Q: What does GGA-PBE give for Gd₄O₄Se₃ (Amm2)?
A: The atomic volume is 18.9 Å3/atom.